Computed values

tetragonal CuBeP (P4/nmm, tetragonal) by DFT (r2SCAN) => calculated E_g (direct) 1.10 eV
K2O (P-62m) by HSE06+D3 => calculated E_g (direct) 3.77 eV, calculated density 2.86 g/cm³, energy relative to competing phases 21 meV atom⁻¹; vs measured: K2O (CaF2 type, Fm-3m): density 2.32 g/cm³
spinel CdSc2Se4 by r2SCAN+rVV10 => calculated E_g (direct) 0.86 eV
K3VS4 (Pnma) by hybrid DFT (HSE06) => calculated E_g (direct) 2.60 eV
tetragonal NaLi2SF (P4/mmm, tetragonal) by HSE06+D3 => calculated E_g (direct) 5.10 eV, calculated density 2.33 g/cm³, energy relative to competing phases 141 meV atom⁻¹
trigonal phosphoryl fluoride (P-3m1, trigonal) by r2SCAN+rVV10 => calculated E_g (direct) 6.91 eV
monoclinic Sr2(CN2)Cl2 (C2/m, monoclinic) by hybrid DFT (HSE06) => calculated E_g (direct) 5.91 eV
monoclinic KCoTiO4 (P2_1/m, monoclinic) by hybrid DFT (HSE06) => calculated E_g (direct) 3.82 eV
Al2TeO6 (P-31m) by hybrid DFT (HSE06) => calculated E_g (direct) 3.78 eV, calculated density 5.57 g/cm³, energy relative to competing phases 93 meV atom⁻¹
orthorhombic RbBaBi (Pnma, orthorhombic) by hybrid DFT (HSE06) => calculated E_g (direct) 1.12 eV, calculated density 4.95 g/cm³, energy relative to competing phases -44 meV atom⁻¹
monoclinic PdBrCl (P2_1/c, monoclinic) by hybrid DFT (HSE06) => calculated E_g (direct) 2.40 eV
Na2SnO2 (P21/c) by hybrid DFT (HSE06) => calculated E_g (direct) 2.97 eV